1. Tl12NFBr8 [#83]: SevenNet-l3i5 (machine-learned potential) V/N 35.1 Å3/atom
2. CaCdO2 [#123]: MACE-MPA-0 (machine-learned potential) softest optical mode frequency at q = 0 (negative if unstable) -170.9 cm^-1